{"formula": "BaSrZrPdO6", "sg": "F-43m", "xc": "mBEEF", "remark": "doubtful: the cell and its end members may not have kept one structure", "ΔH_mix relative to Ba2ZrPdO6 (Fm-3m) and Sr2ZrPdO6 (Fm-3m) [meV/atom]": 4.552}